Within SevenNet-0 (machine-learned potential), Hf3Ta3Ir10 [P2/m] is found to have a transverse speed of sound in a polycrystal of 1.178 km/s and an elastic Debye temperature of 158.3 K.